Relaxed structures from a DFT study of the reaction (O)2InMe* + H2O → (O)2In(OH)* + CH4 (co-reactant's ligand exchange; following O-H* + InMe3 → O-InMe2* + CH4 and then O-H* + O-InMe2* → (O)2InMe* + CH4; the grafted In is bonded to three O of the surface) on hydroxylated bixbyite In2O3(111), with 3.4 bridging OH per nm²

They can include metastable forms and reference structures, such as a clean host or a free molecule. Learned potentials proposed many of the starting structures, and made any amorphous part.

A slab (CH13In49O78), relaxed in r2SCAN+rVV10 with the first 49 atoms held:
141
Lattice="14.3236 0 0 -7.1618 12.4046 0 0 0 25" pbc="T T F"
H 4.276 0.312 6.001
H 11.913 3.546 6
H 5.291 8.563 6
H 0.086 6.326 6.257
H -1.729 9.163 6.256
H 1.632 9.319 6.257
O 4.125 0.157 6.938
O 12.12 3.493 6.937
O 5.232 8.755 6.94
O -0.043 6.332 7.211
O 1.694 9.202 7.21
O -1.659 9.272 7.21
O 3.449 5.996 7.622
O -3.696 6.416 7.621
O 0.241 12.394 7.621
O 8.838 3.029 7.812
O 5.363 3.233 7.812
O 7.277 6.14 7.812
O 10.528 0.13 7.859
O 2.008 3.218 7.858
O 8.942 9.052 7.859
In -1.904 5.331 8.169
In 3.492 8.091 8.17
In -1.595 11.385 8.169
In 3.666 1.933 8.328
In 7.031 1.986 8.265
In 10.812 2.209 8.328
In 9.084 5.096 8.264
In 5.364 5.319 8.264
In 7 8.26 8.328
In -0.003 8.269 8.389
In 1.7 5.216 8.525
In -3.497 8.32 8.525
In 1.79 11.269 8.525
In 0.347 2.245 8.673
In -5.394 10.978 8.673
In 5.04 11.583 8.672
O 1.87 0.644 8.817
O 12.826 1.298 8.816
O 6.782 10.46 8.818
O -0.257 4.351 9.133
O 3.517 10.007 9.134
O -3.268 10.448 9.133
O 5.279 0.783 9.196
O 11.002 4.181 9.196
O 5.198 7.437 9.195
O -1.653 7.294 9.305
O 1.667 7.327 9.305
O -0.021 10.185 9.306
O 7.329 2.251 10.332
O 5.458 4.943 10.332
O 8.725 5.224 10.338
O 10.561 1.846 10.531
O 3.479 2.343 10.535
O 7.449 8.201 10.516
O 1.939 4.877 10.69
O -3.91 8.287 10.712
O 1.941 11.658 10.675
O -5.539 11.141 10.839
O 5.249 11.647 10.837
O 0.298 2.009 10.861
In 6.882 10.179 11.121
In 2.058 0.865 11.19
In 5.445 1.304 11.196
In 12.538 1.333 11.196
In 10.513 4.055 11.214
In 5.558 7.057 11.2
In 0.002 4.127 11.317
In -3.571 10.345 11.308
In 3.542 10.341 11.283
In 7.176 4.143 11.378
In 1.777 6.92 11.45
In 8.78 1.204 11.487
In 3.818 4.216 11.469
In 8.892 6.998 11.492
In -2.061 7.395 11.464
In 0.259 10.5 11.455
O -0.305 6.239 11.774
O 1.86 9.016 11.753
O -1.612 9.54 11.781
O 5.153 9.028 11.882
O -3.229 12.397 11.92
O -1.93 3.382 11.965
O 6.893 0.066 12.15
O 3.757 6.413 12.127
O 10.81 5.952 12.162
O 5.613 3.055 12.38
O 8.901 3.331 12.386
O 6.988 6.048 12.406
O 7.19 10.407 13.204
O 12.694 0.916 13.334
O 1.689 0.886 13.383
O 3.533 10.67 13.423
O 9.191 0.842 13.487
O 0.292 3.929 13.488
O 3.344 4.067 13.479
O 8.945 7.516 13.52
O -3.845 10.281 13.528
O 1.484 6.971 13.804
O -1.859 7.625 13.805
O 0.37 10.204 13.799
In 2.097 9.078 13.933
In -0.347 6.013 13.952
In 5.302 9.472 13.989
In -1.744 9.692 13.964
In 3.61 0.004 14.063
In -1.654 3.015 14.136
In 7.384 0.01 14.34
In 3.493 6.054 14.322
In 7.162 12.29 14.279
In 10.654 6.338 14.353
In 8.799 9.367 14.449
In 10.902 0.119 14.517
In 1.908 2.909 14.484
In 9.014 2.939 14.46
In 5.28 3.197 14.456
In 7.292 6.324 14.487
O 3.797 8.144 14.728
O -1.997 5.037 14.769
O -1.729 11.624 14.788
O 7.087 2.136 14.888
O 8.962 5.054 14.891
O 5.488 5.278 14.91
O 3.73 1.86 15.041
O 10.93 2.241 15.069
O 6.855 8.432 15.219
O 0.057 1.935 15.407
O 5.456 11.267 15.373
O 2.192 4.777 15.703
O -4.113 8.074 15.679
O -6.01 11.049 15.686
O 1.95 11.866 15.702
H -0.051 1.927 16.365
H 2.366 4.752 16.648
H -3.91 8.116 16.616
In 6.713 10.122 16.663
H 1.895 11.998 16.652
C 6.313 9.657 18.704
H 5.244 9.493 18.816
H 6.851 8.749 18.969
H 6.631 10.475 19.346

A slab (CH15In49O79), relaxed in r2SCAN+rVV10 with the first 49 atoms held:
144
Lattice="14.3236 0 0 -7.1618 12.4046 0 0 0 25" pbc="T T F"
H 4.276 0.312 6.001
H 11.913 3.546 6
H 5.291 8.563 6
H 0.086 6.326 6.257
H -1.729 9.163 6.256
H 1.632 9.319 6.257
O 4.125 0.157 6.938
O 12.12 3.493 6.937
O 5.232 8.755 6.94
O -0.043 6.332 7.211
O 1.694 9.202 7.21
O -1.659 9.272 7.21
O 3.449 5.996 7.622
O -3.696 6.416 7.621
O 0.241 12.394 7.621
O 8.838 3.029 7.812
O 5.363 3.233 7.812
O 7.277 6.14 7.812
O 10.528 0.13 7.859
O 2.008 3.218 7.858
O 8.942 9.052 7.859
In -1.904 5.331 8.169
In 3.492 8.091 8.17
In -1.595 11.385 8.169
In 3.666 1.933 8.328
In 7.031 1.986 8.265
In 10.812 2.209 8.328
In 9.084 5.096 8.264
In 5.364 5.319 8.264
In 7 8.26 8.328
In -0.003 8.269 8.389
In 1.7 5.216 8.525
In -3.497 8.32 8.525
In 1.79 11.269 8.525
In 0.347 2.245 8.673
In -5.394 10.978 8.673
In 5.04 11.583 8.672
O 1.87 0.644 8.817
O 12.826 1.298 8.816
O 6.782 10.46 8.818
O -0.257 4.351 9.133
O 3.517 10.007 9.134
O -3.268 10.448 9.133
O 5.279 0.783 9.196
O 11.002 4.181 9.196
O 5.198 7.437 9.195
O -1.653 7.294 9.305
O 1.667 7.327 9.305
O -0.021 10.185 9.306
O 7.325 2.222 10.323
O 5.458 4.946 10.327
O 8.732 5.24 10.345
O 10.555 1.852 10.514
O 3.488 2.336 10.517
O 7.442 8.189 10.537
O 1.944 4.886 10.685
O -3.923 8.287 10.726
O 1.966 11.644 10.681
O 0.297 2.03 10.841
O -5.547 11.138 10.837
O 5.256 11.65 10.835
In 12.535 1.367 11.148
In 6.876 10.173 11.124
In 2.069 0.873 11.163
In 5.427 1.257 11.213
In 10.494 4.075 11.212
In 5.563 7.066 11.217
In 0.004 4.149 11.309
In 7.17 4.112 11.338
In -3.571 10.348 11.312
In 3.579 10.34 11.305
In 1.793 6.926 11.449
In 8.784 1.189 11.471
In 3.823 4.203 11.455
In -2.066 7.403 11.461
In 0.287 10.486 11.45
In 8.876 7.007 11.551
O -0.298 6.276 11.781
O 1.899 9.022 11.767
O -1.592 9.531 11.77
O -1.941 3.436 11.94
O 5.176 9.032 11.951
O -3.255 12.375 11.972
O 6.905 0.04 12.145
O 3.767 6.402 12.123
O 10.786 5.985 12.19
O 5.608 3.023 12.36
O 8.89 3.299 12.358
O 6.989 5.987 12.404
O 12.678 0.985 13.247
O 7.194 10.432 13.203
O 1.683 0.996 13.291
O 9.209 0.811 13.47
O 0.296 3.975 13.464
O 3.338 4.046 13.455
O -3.843 10.191 13.516
O 3.582 10.682 13.481
O 8.812 7.484 13.631
O 1.52 6.988 13.809
O 0.405 10.198 13.811
O -1.864 7.645 13.853
In 2.152 9.075 13.944
In -1.715 9.714 13.936
In -0.319 6.043 13.959
In 0.013 0.002 14.106
In -1.653 3.059 14.108
In 5.35 9.568 14.109
In -3.711 12.324 14.171
In 3.53 6.035 14.307
In 0.213 12.392 14.339
In 9.048 2.834 14.424
In 5.234 3.091 14.432
In -3.64 6.335 14.363
In 10.932 0.156 14.532
In 1.896 2.937 14.47
In 7.371 5.951 14.48
In 8.768 9.404 14.466
O 3.878 8.133 14.72
O 9.13 4.899 14.829
O -1.958 5.063 14.786
O -1.769 11.622 14.774
O 7.087 2.098 14.862
O 5.473 5.156 14.878
O 3.669 1.822 15.064
O 10.972 2.237 15.072
O 0.04 2.004 15.359
O 5.544 11.529 15.363
O -5.706 11.378 15.45
O 6.891 9.028 15.576
O 2.207 4.805 15.688
O 1.953 11.915 15.714
O -4.248 7.926 15.818
H -0.093 1.976 16.312
H 7.181 7.75 16.267
O 7.583 6.825 16.481
H 8.544 7.027 16.509
H -3.623 8.189 16.502
H 2.422 4.761 16.624
In 6.98 10.778 16.728
H 1.882 12.04 16.664
C 6.954 11.061 18.84
H 5.955 11.364 19.149
H -6.65 11.831 19.108
H 7.22 10.127 19.331

A slab (CH15In49O79), relaxed in r2SCAN+rVV10 with the first 49 atoms held:
144
Lattice="14.3236 0 0 -7.1618 12.4046 0 0 0 25" pbc="T T F"
H 4.276 0.312 6.001
H 11.913 3.546 6
H 5.291 8.563 6
H 0.086 6.326 6.257
H -1.729 9.163 6.256
H 1.632 9.319 6.257
O 4.125 0.157 6.938
O 12.12 3.493 6.937
O 5.232 8.755 6.94
O -0.043 6.332 7.211
O 1.694 9.202 7.21
O -1.659 9.272 7.21
O 3.449 5.996 7.622
O -3.696 6.416 7.621
O 0.241 12.394 7.621
O 8.838 3.029 7.812
O 5.363 3.233 7.812
O 7.277 6.14 7.812
O 10.528 0.13 7.859
O 2.008 3.218 7.858
O 8.942 9.052 7.859
In -1.904 5.331 8.169
In 3.492 8.091 8.17
In -1.595 11.385 8.169
In 3.666 1.933 8.328
In 7.031 1.986 8.265
In 10.812 2.209 8.328
In 9.084 5.096 8.264
In 5.364 5.319 8.264
In 7 8.26 8.328
In -0.003 8.269 8.389
In 1.7 5.216 8.525
In -3.497 8.32 8.525
In 1.79 11.269 8.525
In 0.347 2.245 8.673
In -5.394 10.978 8.673
In 5.04 11.583 8.672
O 1.87 0.644 8.817
O 12.826 1.298 8.816
O 6.782 10.46 8.818
O -0.257 4.351 9.133
O 3.517 10.007 9.134
O -3.268 10.448 9.133
O 5.279 0.783 9.196
O 11.002 4.181 9.196
O 5.198 7.437 9.195
O -1.653 7.294 9.305
O 1.667 7.327 9.305
O -0.021 10.185 9.306
O 7.322 2.256 10.331
O 5.466 4.949 10.338
O 8.724 5.233 10.345
O 10.563 1.844 10.523
O 3.482 2.343 10.535
O 7.451 8.197 10.524
O 1.936 4.88 10.69
O -3.917 8.285 10.721
O 1.942 11.659 10.67
O -5.533 11.141 10.834
O 5.245 11.65 10.832
O 0.301 2.012 10.858
In 6.879 10.184 11.107
In 2.06 0.865 11.189
In 5.446 1.305 11.196
In 12.539 1.336 11.19
In 10.511 4.055 11.209
In 5.567 7.055 11.209
In 0 4.129 11.317
In -3.57 10.343 11.307
In 3.542 10.342 11.278
In 7.177 4.152 11.395
In 0.265 10.5 11.449
In 8.779 1.204 11.475
In 3.82 4.218 11.468
In 1.778 6.92 11.451
In 8.882 6.996 11.524
In -2.065 7.393 11.458
O -0.313 6.247 11.784
O 1.86 9.016 11.75
O -1.606 9.527 11.778
O 5.153 9.032 11.872
O -3.225 12.39 11.924
O -1.933 3.388 11.962
O 6.895 0.062 12.147
O 3.758 6.413 12.124
O 10.815 5.953 12.161
O 5.612 3.054 12.382
O 8.904 3.312 12.366
O 6.991 6.055 12.453
O 7.196 10.44 13.174
O 12.702 0.923 13.319
O 1.698 0.896 13.376
O 3.531 10.673 13.418
O 9.203 0.832 13.476
O 0.293 3.931 13.483
O 3.339 4.065 13.473
O -3.836 10.268 13.538
O 8.955 7.499 13.566
O 1.482 6.972 13.8
O 0.38 10.208 13.792
O -1.879 7.635 13.864
In 2.101 9.075 13.931
In -1.721 9.705 13.946
In -0.342 6.013 13.961
In 5.294 9.491 13.974
In 3.607 0.003 14.069
In -1.647 3.011 14.133
In 7.389 0.011 14.337
In 3.497 6.051 14.322
In 10.664 6.313 14.339
In 7.166 12.307 14.269
In 9.036 2.897 14.435
In 8.768 9.388 14.406
In 10.914 0.114 14.522
In 1.911 2.913 14.482
In 5.281 3.192 14.457
In 7.28 6.329 14.581
O 3.796 8.143 14.72
O -1.984 5.031 14.776
O 9.018 4.978 14.849
O -1.727 11.624 14.789
O 7.094 2.126 14.88
O 5.47 5.26 14.918
O 3.731 1.858 15.044
O 10.951 2.22 15.075
O 6.825 8.511 15.166
O 0.062 1.941 15.404
O 5.459 11.292 15.364
O 2.178 4.781 15.698
O -5.996 11.066 15.662
O 1.949 11.869 15.698
O -4.277 7.962 15.834
H -0.048 1.927 16.361
H -3.66 8.283 16.5
H 2.365 4.751 16.641
H 8.762 7.133 16.609
In 6.719 10.139 16.649
H 1.891 11.993 16.65
H 8.484 5.637 16.686
O 8.021 6.49 16.787
C 6.384 9.648 18.693
H 6.785 8.651 18.863
H 5.313 9.65 18.885
H 6.878 10.367 19.343

A slab (CH15In49O79), relaxed in r2SCAN+rVV10 with the first 49 atoms held:
144
Lattice="14.3236 0 0 -7.1618 12.4046 0 0 0 25" pbc="T T F"
H 4.276 0.312 6.001
H 11.913 3.546 6
H 5.291 8.563 6
H 0.086 6.326 6.257
H -1.729 9.163 6.256
H 1.632 9.319 6.257
O 4.125 0.157 6.938
O 12.12 3.493 6.937
O 5.232 8.755 6.94
O -0.043 6.332 7.211
O 1.694 9.202 7.21
O -1.659 9.272 7.21
O 3.449 5.996 7.622
O -3.696 6.416 7.621
O 0.241 12.394 7.621
O 8.838 3.029 7.812
O 5.363 3.233 7.812
O 7.277 6.14 7.812
O 10.528 0.13 7.859
O 2.008 3.218 7.858
O 8.942 9.052 7.859
In -1.904 5.331 8.169
In 3.492 8.091 8.17
In -1.595 11.385 8.169
In 3.666 1.933 8.328
In 7.031 1.986 8.265
In 10.812 2.209 8.328
In 9.084 5.096 8.264
In 5.364 5.319 8.264
In 7 8.26 8.328
In -0.003 8.269 8.389
In 1.7 5.216 8.525
In -3.497 8.32 8.525
In 1.79 11.269 8.525
In 0.347 2.245 8.673
In -5.394 10.978 8.673
In 5.04 11.583 8.672
O 1.87 0.644 8.817
O 12.826 1.298 8.816
O 6.782 10.46 8.818
O -0.257 4.351 9.133
O 3.517 10.007 9.134
O -3.268 10.448 9.133
O 5.279 0.783 9.196
O 11.002 4.181 9.196
O 5.198 7.437 9.195
O -1.653 7.294 9.305
O 1.667 7.327 9.305
O -0.021 10.185 9.306
O 7.328 2.251 10.332
O 5.456 4.945 10.334
O 8.725 5.226 10.34
O 10.562 1.847 10.532
O 3.48 2.341 10.533
O 7.446 8.2 10.515
O 1.942 4.877 10.689
O -3.91 8.287 10.711
O 1.94 11.657 10.676
O -5.538 11.143 10.835
O 5.244 11.647 10.837
O 0.299 2.011 10.859
In 6.882 10.18 11.112
In 2.057 0.864 11.194
In 5.444 1.301 11.198
In 12.54 1.334 11.199
In 10.513 4.058 11.215
In 5.559 7.054 11.2
In 0.002 4.127 11.317
In -3.572 10.345 11.312
In 3.54 10.342 11.281
In 7.177 4.144 11.378
In 1.778 6.915 11.444
In 8.78 1.205 11.489
In 3.82 4.21 11.467
In 8.892 7.003 11.498
In -2.061 7.397 11.466
In 0.254 10.503 11.452
O 1.856 9.013 11.75
O -0.3 6.242 11.774
O -1.609 9.54 11.783
O 5.144 9.024 11.878
O -3.23 12.397 11.926
O -1.93 3.386 11.965
O 3.756 6.416 12.139
O 6.897 0.066 12.15
O 10.808 5.955 12.165
O 5.616 3.053 12.382
O 8.902 3.328 12.387
O 6.987 6.048 12.407
O 7.185 10.412 13.184
O 12.698 0.921 13.333
O 1.687 0.895 13.379
O 3.527 10.653 13.432
O 9.196 0.833 13.49
O 0.293 3.937 13.488
O 3.338 4.051 13.471
O 8.94 7.526 13.526
O -3.844 10.273 13.526
O 1.492 6.971 13.811
O -1.853 7.626 13.802
O 0.373 10.206 13.807
In 2.09 9.068 13.916
In -0.348 6.014 13.952
In 5.327 9.499 13.969
In -1.748 9.693 13.968
In -1.653 3.018 14.138
In -3.567 12.397 14.074
In 7.39 0.003 14.341
In 3.488 6.027 14.319
In 7.168 12.287 14.295
In 10.65 6.345 14.357
In 10.912 0.123 14.516
In 1.904 2.899 14.483
In 9.014 2.946 14.461
In 5.281 3.184 14.458
In 7.285 6.332 14.488
In 8.792 9.374 14.474
O -2 5.04 14.767
O 3.801 8.14 14.763
O -1.727 11.626 14.785
O 7.095 2.128 14.893
O 8.955 5.058 14.889
O 5.48 5.271 14.904
O 3.73 1.854 15.043
O 10.926 2.246 15.07
O 6.83 8.429 15.211
O 0.054 1.949 15.409
O 5.455 11.29 15.365
O 2.197 4.773 15.702
O -4.097 8.079 15.68
O -6.027 11.05 15.658
O 1.977 11.852 15.742
H 4.157 8.622 16.256
H -0.046 1.937 16.367
H 2.382 4.749 16.646
H -3.939 8.097 16.627
H 1.902 12.191 16.64
In 6.636 10.089 16.715
O 4.444 9.122 17.088
H 3.83 9.866 17.125
C 7.103 9.983 18.801
H 7.641 9.053 18.986
H 7.734 10.825 19.079
H 6.184 9.984 19.383

A slab (CH15In49O79), relaxed in r2SCAN+rVV10 with the first 49 atoms held:
144
Lattice="14.3236 0 0 -7.1618 12.4046 0 0 0 25" pbc="T T F"
H 4.276 0.312 6.001
H 11.913 3.546 6
H 5.291 8.563 6
H 0.086 6.326 6.257
H -1.729 9.163 6.256
H 1.632 9.319 6.257
O 4.125 0.157 6.938
O 12.12 3.493 6.937
O 5.232 8.755 6.94
O -0.043 6.332 7.211
O 1.694 9.202 7.21
O -1.659 9.272 7.21
O 3.449 5.996 7.622
O -3.696 6.416 7.621
O 0.241 12.394 7.621
O 8.838 3.029 7.812
O 5.363 3.233 7.812
O 7.277 6.14 7.812
O 10.528 0.13 7.859
O 2.008 3.218 7.858
O 8.942 9.052 7.859
In -1.904 5.331 8.169
In 3.492 8.091 8.17
In -1.595 11.385 8.169
In 3.666 1.933 8.328
In 7.031 1.986 8.265
In 10.812 2.209 8.328
In 9.084 5.096 8.264
In 5.364 5.319 8.264
In 7 8.26 8.328
In -0.003 8.269 8.389
In 1.7 5.216 8.525
In -3.497 8.32 8.525
In 1.79 11.269 8.525
In 0.347 2.245 8.673
In -5.394 10.978 8.673
In 5.04 11.583 8.672
O 1.87 0.644 8.817
O 12.826 1.298 8.816
O 6.782 10.46 8.818
O -0.257 4.351 9.133
O 3.517 10.007 9.134
O -3.268 10.448 9.133
O 5.279 0.783 9.196
O 11.002 4.181 9.196
O 5.198 7.437 9.195
O -1.653 7.294 9.305
O 1.667 7.327 9.305
O -0.021 10.185 9.306
O 7.328 2.219 10.324
O 5.458 4.944 10.325
O 8.73 5.239 10.343
O 10.553 1.854 10.516
O 3.488 2.337 10.512
O 7.44 8.187 10.538
O 1.948 4.885 10.682
O -3.922 8.287 10.724
O 1.965 11.641 10.684
O 0.296 2.03 10.841
O -5.549 11.139 10.837
O 5.258 11.65 10.837
In 12.533 1.368 11.147
In 6.879 10.171 11.13
In 2.07 0.874 11.158
In 5.43 1.255 11.212
In 10.493 4.078 11.214
In 5.562 7.068 11.215
In 0.005 4.148 11.307
In 7.17 4.108 11.332
In 3.579 10.339 11.306
In -3.566 10.351 11.311
In 1.794 6.926 11.445
In 8.785 1.187 11.476
In 3.823 4.201 11.451
In 8.879 7.008 11.547
In -2.061 7.407 11.466
In 0.283 10.483 11.458
O -0.289 6.272 11.772
O 1.902 9.021 11.773
O -1.594 9.541 11.776
O -1.942 3.437 11.94
O 5.177 9.032 11.954
O -3.256 12.382 11.968
O 6.91 0.043 12.147
O 3.768 6.401 12.122
O 10.777 5.987 12.195
O 5.608 3.023 12.359
O 8.888 3.306 12.365
O 6.979 5.977 12.397
O 12.675 0.984 13.247
O 7.199 10.419 13.216
O 1.681 0.999 13.284
O 3.333 4.041 13.449
O 9.21 0.813 13.475
O 0.294 3.974 13.462
O -3.846 10.199 13.497
O 3.584 10.679 13.488
O 8.79 7.482 13.63
O 1.527 6.987 13.814
O -1.849 7.633 13.794
O 0.401 10.188 13.822
In 2.157 9.073 13.949
In -0.317 6.042 13.952
In -1.734 9.698 13.963
In 0.015 -0.001 14.093
In -1.657 3.065 14.109
In 5.358 9.574 14.111
In -3.711 12.321 14.167
In 3.524 6.026 14.297
In 0.212 12.384 14.34
In 9.047 2.841 14.429
In 5.23 3.079 14.429
In -3.635 6.362 14.372
In 10.932 0.159 14.534
In 1.892 2.931 14.465
In 7.389 5.952 14.454
In 8.804 9.397 14.496
O 3.897 8.127 14.729
O -1.96 5.071 14.786
O -1.77 11.621 14.768
O 7.088 2.097 14.868
O 9.134 4.912 14.855
O 5.465 5.137 14.902
O 3.664 1.818 15.063
O 10.971 2.24 15.074
O 0.036 2.003 15.357
O -5.7 11.395 15.445
O 5.549 11.527 15.365
O 6.917 9.05 15.61
O 2.204 4.797 15.685
O -4.021 8.132 15.684
O 1.957 11.914 15.716
H 6.942 7.828 16.189
H -0.097 1.981 16.31
O 7.101 6.791 16.451
H 2.388 4.759 16.628
H 6.238 6.394 16.636
H -4.181 7.945 16.614
In 7.003 10.823 16.735
H 1.884 12.037 16.667
C 6.968 11.095 18.849
H -6.883 12.043 19.099
H 5.937 11.096 19.196
H 7.514 10.283 19.326

A slab (H11In49O79), relaxed in r2SCAN+rVV10 with the first 49 atoms held:
139
Lattice="14.3236 0 0 -7.1618 12.4046 0 0 0 25" pbc="T T F"
H 4.276 0.312 6.001
H 11.913 3.546 6
H 5.291 8.563 6
H 0.086 6.326 6.257
H -1.729 9.163 6.256
H 1.632 9.319 6.257
O 4.125 0.157 6.938
O 12.12 3.493 6.937
O 5.232 8.755 6.94
O -0.043 6.332 7.211
O 1.694 9.202 7.21
O -1.659 9.272 7.21
O 3.449 5.996 7.622
O -3.696 6.416 7.621
O 0.241 12.394 7.621
O 8.838 3.029 7.812
O 5.363 3.233 7.812
O 7.277 6.14 7.812
O 10.528 0.13 7.859
O 2.008 3.218 7.858
O 8.942 9.052 7.859
In -1.904 5.331 8.169
In 3.492 8.091 8.17
In -1.595 11.385 8.169
In 3.666 1.933 8.328
In 7.031 1.986 8.265
In 10.812 2.209 8.328
In 9.084 5.096 8.264
In 5.364 5.319 8.264
In 7 8.26 8.328
In -0.003 8.269 8.389
In 1.7 5.216 8.525
In -3.497 8.32 8.525
In 1.79 11.269 8.525
In 0.347 2.245 8.673
In -5.394 10.978 8.673
In 5.04 11.583 8.672
O 1.87 0.644 8.817
O 12.826 1.298 8.816
O 6.782 10.46 8.818
O -0.257 4.351 9.133
O 3.517 10.007 9.134
O -3.268 10.448 9.133
O 5.279 0.783 9.196
O 11.002 4.181 9.196
O 5.198 7.437 9.195
O -1.653 7.294 9.305
O 1.667 7.327 9.305
O -0.021 10.185 9.306
O 7.329 2.252 10.332
O 5.457 4.943 10.332
O 8.724 5.223 10.337
O 10.56 1.846 10.531
O 3.479 2.344 10.534
O 7.449 8.201 10.516
O 1.939 4.878 10.69
O -3.91 8.287 10.712
O 1.94 11.659 10.675
O -5.54 11.141 10.84
O 5.251 11.647 10.838
O 0.298 2.008 10.861
In 6.883 10.179 11.122
In 2.059 0.865 11.189
In 5.445 1.305 11.195
In 12.537 1.333 11.196
In 10.513 4.055 11.214
In 5.558 7.056 11.199
In 0.002 4.126 11.317
In -3.568 10.346 11.307
In 3.541 10.343 11.282
In 7.175 4.142 11.377
In 8.779 1.204 11.488
In 3.818 4.216 11.47
In 1.777 6.921 11.45
In 8.893 6.998 11.491
In -2.06 7.396 11.465
In 0.258 10.501 11.456
O -0.304 6.238 11.774
O 1.861 9.017 11.754
O -1.611 9.54 11.783
O 5.154 9.028 11.879
O -3.229 12.398 11.918
O -1.93 3.382 11.965
O 6.893 0.067 12.149
O 3.757 6.414 12.127
O 10.808 5.952 12.161
O 5.611 3.056 12.38
O 8.901 3.332 12.387
O 6.987 6.046 12.405
O 7.191 10.402 13.21
O 12.693 0.912 13.334
O 1.691 0.885 13.381
O 3.535 10.672 13.422
O 9.189 0.842 13.487
O 0.293 3.927 13.488
O 3.343 4.069 13.48
O 8.938 7.513 13.521
O -3.844 10.283 13.524
O 1.485 6.974 13.804
O -1.859 7.623 13.796
O 0.369 10.203 13.799
In 2.096 9.081 13.936
In -0.344 6.012 13.953
In 5.299 9.472 13.983
In -1.745 9.689 13.97
In 3.613 0.006 14.062
In -1.653 3.015 14.137
In 7.383 0.01 14.342
In 3.492 6.055 14.323
In 7.164 12.295 14.275
In 10.657 6.341 14.352
In 8.811 9.365 14.448
In 10.897 0.122 14.52
In 1.909 2.911 14.487
In 9.013 2.94 14.462
In 5.279 3.198 14.457
In 7.294 6.315 14.485
O 3.799 8.146 14.727
O -1.995 5.038 14.766
O -1.729 11.624 14.785
O 7.087 2.138 14.885
O 8.966 5.055 14.892
O 5.487 5.279 14.909
O 3.73 1.861 15.037
O 10.93 2.242 15.064
O 6.855 8.431 15.231
O 0.057 1.93 15.406
O 5.454 11.264 15.374
O 2.19 4.778 15.699
O -4.073 8.102 15.666
O -5.998 11.055 15.687
O 1.951 11.864 15.697
H -0.051 1.915 16.364
H 2.337 4.764 16.649
H -4 8.081 16.624
In 6.725 10.123 16.627
H 1.903 11.963 16.651
O 6.473 9.806 18.564
H 5.877 9.066 18.715

A slab (H11In49O79), relaxed in r2SCAN+rVV10 with the first 49 atoms held:
139
Lattice="14.3236 0 0 -7.1618 12.4046 0 0 0 25" pbc="T T F"
H 4.276 0.312 6.001
H 11.913 3.546 6
H 5.291 8.563 6
H 0.086 6.326 6.257
H -1.729 9.163 6.256
H 1.632 9.319 6.257
O 4.125 0.157 6.938
O 12.12 3.493 6.937
O 5.232 8.755 6.94
O -0.043 6.332 7.211
O 1.694 9.202 7.21
O -1.659 9.272 7.21
O 3.449 5.996 7.622
O -3.696 6.416 7.621
O 0.241 12.394 7.621
O 8.838 3.029 7.812
O 5.363 3.233 7.812
O 7.277 6.14 7.812
O 10.528 0.13 7.859
O 2.008 3.218 7.858
O 8.942 9.052 7.859
In -1.904 5.331 8.169
In 3.492 8.091 8.17
In -1.595 11.385 8.169
In 3.666 1.933 8.328
In 7.031 1.986 8.265
In 10.812 2.209 8.328
In 9.084 5.096 8.264
In 5.364 5.319 8.264
In 7 8.26 8.328
In -0.003 8.269 8.389
In 1.7 5.216 8.525
In -3.497 8.32 8.525
In 1.79 11.269 8.525
In 0.347 2.245 8.673
In -5.394 10.978 8.673
In 5.04 11.583 8.672
O 1.87 0.644 8.817
O 12.826 1.298 8.816
O 6.782 10.46 8.818
O -0.257 4.351 9.133
O 3.517 10.007 9.134
O -3.268 10.448 9.133
O 5.279 0.783 9.196
O 11.002 4.181 9.196
O 5.198 7.437 9.195
O -1.653 7.294 9.305
O 1.667 7.327 9.305
O -0.021 10.185 9.306
O 7.329 2.252 10.331
O 5.457 4.943 10.332
O 8.724 5.223 10.338
O 10.561 1.846 10.531
O 3.479 2.344 10.534
O 7.449 8.201 10.516
O 1.939 4.878 10.69
O -3.91 8.287 10.712
O 1.941 11.659 10.674
O -5.54 11.141 10.839
O 5.251 11.647 10.838
O 0.298 2.008 10.861
In 6.883 10.179 11.122
In 2.059 0.865 11.189
In 5.445 1.305 11.195
In 12.538 1.333 11.197
In 10.513 4.055 11.214
In 5.558 7.056 11.199
In 0.002 4.126 11.317
In -3.568 10.346 11.307
In 3.542 10.343 11.282
In 7.175 4.143 11.377
In 8.779 1.204 11.487
In 3.818 4.216 11.47
In 1.777 6.921 11.45
In 8.892 6.998 11.491
In -2.06 7.395 11.465
In 0.259 10.501 11.456
O -0.304 6.238 11.774
O 1.861 9.017 11.754
O -1.611 9.54 11.782
O 5.154 9.028 11.879
O -3.229 12.398 11.918
O -1.93 3.381 11.966
O 6.893 0.066 12.149
O 3.757 6.414 12.127
O 10.808 5.952 12.162
O 5.611 3.056 12.38
O 8.901 3.332 12.387
O 6.987 6.047 12.406
O 7.191 10.403 13.209
O 12.693 0.912 13.335
O 1.691 0.885 13.38
O 3.536 10.672 13.423
O 9.189 0.842 13.487
O 0.292 3.927 13.489
O 3.343 4.068 13.479
O 8.938 7.514 13.521
O -3.843 10.282 13.523
O 1.485 6.974 13.803
O -1.859 7.624 13.799
O 0.37 10.203 13.799
In 2.097 9.081 13.935
In -0.345 6.013 13.953
In 5.299 9.471 13.984
In -1.743 9.69 13.968
In 3.613 0.005 14.062
In -1.653 3.015 14.138
In 7.383 0.011 14.341
In 3.492 6.054 14.323
In 7.165 12.295 14.274
In 10.656 6.339 14.353
In 8.811 9.365 14.447
In 10.897 0.122 14.519
In 1.909 2.911 14.488
In 9.013 2.94 14.461
In 5.279 3.198 14.457
In 7.294 6.316 14.487
O 3.799 8.145 14.727
O -1.996 5.038 14.766
O -1.729 11.624 14.785
O 7.087 2.138 14.885
O 8.966 5.054 14.891
O 5.487 5.279 14.908
O 3.73 1.861 15.037
O 10.93 2.242 15.064
O 6.854 8.432 15.23
O 0.059 1.931 15.406
O 5.455 11.263 15.375
O 2.191 4.779 15.701
O -4.087 8.094 15.668
O -5.995 11.055 15.685
O 1.952 11.866 15.697
H -0.047 1.916 16.364
H 2.344 4.763 16.65
H -3.97 8.098 16.621
In 6.728 10.124 16.627
H 1.903 11.969 16.652
O 6.493 9.815 18.567
H 5.857 9.112 18.73
